structurally rearranged, initially clean (001) face of monoclinic ZrO2 that has adsorbed 5.6 HF molecules per square nanometer, lateral cell area of 1.07 nm² | r2SCAN+rVV10 (remark: a rebuilt layer, which a real surface needn't reach) | mean Bader charge (added F bonded to 2 Zr): -0.77 e | mean F-Zr bond length (added F bonded to 2 Zr): 2.152 Å